Computed values

Compound & Symmetry & Case & Theory & Remark & Result \\
\hline
SiSn & Amm2, No. 38 & - & HSE06 & - & volume 27.1 Å3/atom \\
RbLiCdSeS & C2221 & - & DD-RSH-CAM & - & computed band gap 3.52 eV \\
InCuAgSc & F-43m, No. 216 & +1% biaxial strain in the (001) plane & HISS & - & volume 18.0 Å3/atom \\
AgMgSr & I4/mmm, No. 139 & - & r2SCAN & - & phonon-limited basal-plane resistivity at 300 K 11.72 μΩ·cm; phonon-induced electrical resistivity in the c direction at 300 K 36.70 μΩ·cm; EPC constant λ 0.316; average distance an electron travels between collisions at 300 K 10.86 nm \\
CaAgAsS$_4$ & I-4, No. 82 & - & HSE06 & - & computed min. direct gap 3.012 eV \\
Mo$_3$Ta$_5$ & P4/mmm, No. 123 & - & EAM (force field) & - & lowest Γ-point phonon frequency excluding acoustic modes (imaginary reported as negative) 58.78 cm⁻¹ \\
SrB$_2$O$_4$ & Cccm, No. 66 & - & HSE06 & - & average electron effective mass 0.86 m_0 \\
SrMnGe & P4/nmm & - & WC & - & computed band gap 0.00 eV \\
Mg$_2$SrBaSeS$_3$ & Pmm2, No. 25 & - & LDA & - & reciprocal of the direction-averaged inverse hole effective mass 0.498 m_0; ΔH$_{mix}$ relative to Ba$_2$Mg$_2$SeS$_3$ (Pmm2) and Sr$_2$Mg$_2$SeS$_3$ (Pmm2) 11.54 meV/atom \\
Rh$_2$BaSb & R-3m, No. 166 & - & PBEsol & without LO-TO splitting & highest-frequency Γ mode without LO–TO splitting 217 cm⁻¹ \\
Cd3SeSTe & C2221 & - & revPBE0 & - & volume 30.3 Å3/atom \\
Ba$_4$P$_2$ClBr & P2/m, No. 10 & - & GAM & - & volume 37.8 Å3/atom \\
HfZnMgO$_4$ & Imma, No. 74 & - & PBEsol & - & lowest Γ-point phonon frequency excluding acoustic modes (imaginary reported as negative) 66.31 cm⁻¹; relative permittivity ε$_r$ (electronic contribution, averaged over directions) 4.104; n$_∞$ (orientational average) 2.026 \\
SnMoS4 & Cm & - & optB88-vdW & - & E$_{form}$ -0.48 eV atom⁻¹ \\
Zn$_3$Mg$_2$O$_5$ & I-4m2, No. 119 & -3% biaxial strain in the (001) plane & rigid-ion Morse (force field) & - & strain energy 5.747 meV/atom; mean in-plane normal stress in the tension-positive convention -2.779 GPa \\
Cu$_2$PdFe & P4mm, No. 99 & -2% uniaxial strain along [100] & LDA & - & density of states within about 0.2 eV of the Fermi energy 0.642 states/eV per atom; avg. Fermi velocity v$_F$ 4.095 10⁵ m/s; spin polarization P close to the Fermi level -44.79 %; largest single-site spin moment (m$_{max}$) 2.637 μB \\